Crystal; Space group; Theory; Result
BeIn2O4; Fd-3m; DFT (PBE); formation energy -1.62 eV per atom
AlV₂O₄; I4₁/amd; r2SCAN+U; theoretical least direct gap 0.42 eV